When a Zn atom occupying a Si lattice site (ZnSi) in low quartz (SiO$_2$) (charge -1, spin 1/2, about C2 symmetry, nucleus: Si with 4 O at 1.60 to 1.61 Å, 4.1 Å from the atom with the most spin, mean of 2 alike) is calculated with PBEsol on HSE06 geometries (remark: the isotropic part lacks core polarization), the A$_{iso}$(²⁹Si) is -1.35 MHz and the axial spin-dipolar term b of the ²⁹Si A-tensor (A∥ = a$_{iso}$ + 2b) is -0.28 MHz.
When CH$_2$CHCH* → CH$_2$CHC* + H* on Ru(0001) is calculated with harmonic transition-state theory on rev-vdW-DF2 (remark: this method missed its lab check on barriers), the log10 of the rate constant of the forward reaction in s⁻¹ at 200 °C is 11.4, the log10 of the rate constant of the forward reaction in s⁻¹ at 300 °C is 11.7, the log10 of the rate constant of the forward reaction in s⁻¹ at 400 °C is 11.9 and the lg(k$_{rev}$/s⁻¹) at 300 °C, site-normalised, unit coverages is 8.0.
When a F interstitial neighboring an Al atom occupying a Ga lattice site (F$_{\mathrm{i}}$–Al$_{\mathrm{Ga}}$) in ZnGaInO$_4$ in P2/m, monoclinic (Ga and Zn ordered in rows, charge +2, spin 3/2, about C1 symmetry, nucleus: O with 1 Ga at 1.85 Å and 1 Al at 1.96 Å, with the most spin) is calculated with r²SCAN on HSE06 geometries, the C$_Q$(¹⁷O) is -9.31 MHz and the atomic spin population (Voronoi partitioning) is 0.614 electrons.
When aminated monoclinic HfO2(001), with 3.8 bridging NH2 and 3.8 bridging OH per nm², after replacing 2.8 NH2 per nm² by F (surface area of 1.05 nm² per cell) is calculated with r²SCAN+rVV10 (remark: from a provisional projection; the starting surface has a lower form), the initial mean ICOHP of intact Hf–O backbonds, surface Hf later bonded to 1 added F is -4.73 eV and the mean ICOHP per intact Hf–O back bond in the modified surface, surface Hf carrying 1 added F is -4.80 eV.
When a surface Si atom (bonded to H and 3 Si, and to Mo of the adsorbate; level with the adsorbate-free surface's top heavy atom) beside reacted MoO2Cl2 (split into Cl2MoO (on H and Si) and O (on Si)) on H–Si(111) (one Si–H bond per top-layer atom) (areal coverage of 0.87 per square nanometer) is calculated with r²SCAN on r²SCAN+rVV10 geometries (remark: other products may be lower), the ground-state QTAIM charge of Si is 0.33 e and the Q$_{Bader}$ of Si (final state, incl. core-hole charge) is -1.12 e.
We ran r²SCAN+rVV10 on the reaction [O]* + MoO2Cl2 → Cl* + [O]MoO2Cl* at a full inhibitor layer of butanoic acid (bound by nPrCOOH → C4H7O* + O* + ½ H2; 3.9 per nm²) on clean Mo(110) surface (A = 1.54 nm² per cell) and found that its q$_{Bader}$ of the reacting O atom at the transition state is -1.13 e and its q$_{Bader}$ of the reacting Cl atom at the transition state is -0.57 e.
When an O atom (neighbours Zn at 1.94 Å (which has 4 O), In at 2.05 Å (5 O), Zn at 2.16 Å (4 O), In at 2.23 Å (6 O); 2.89 Å from the defect) at an O vacancy holding one H (charge +1; as H on metal; the missing O was bonded to 1 In and 3 Zn; nearest metals Zn at 1.9 Å, Zn at 2.0 Å, Zn at 2.2 Å, In at 2.4 Å and Zn at 3.0 Å) in amorphous In-Zn oxide (In:Zn = 1:1) is calculated with HSE06 ΔSCF on r²SCAN geometries (remark: not checked against measurements; a learned potential made the glass; without the cell's charged background, about 0.2 eV higher per unit of positive charge), the O 1s BE shift vs. mean O BE of the defect-free film is -0.20 eV.